First-principles data

| compound | symmetry | method | remark | ΔH_mix relative to WC (P-6m2) and WSi (P-6m2) [meV/atom] |
|---|---|---|---|---|
| W4SiC3 | Fmm2, no. 42 | AM05 | doubtful: it includes the strain energy of another functional's geometry | 340.9 |